| Compound | Case | Theory | Ru Hirshfeld charge (first reactant) [e] | r(Si-C) for the reacting bond of reactant 2 [angstrom] | Mayer bond order (MBO) of the reactive Si–C bond in the second reactant | q_Hirshfeld(Si) at the reaction site in reactant 2 [e] |
|---|---|---|---|---|---|---|
| gas-phase reaction Ru(dmbd)(CO)2 + Si(CH3)(OSiH3)3 → Ru(Si(OSiH3)3)(dmbd)(CH3)(CO)2 | second reactant: a molecular model of a methyl; surface modeled: a low-k organosilicate; dmbd: 2,3-dimethylbutadiene | ωB97X-D3(BJ) | 0.30 | 1.84 | 1.22 | 0.57 |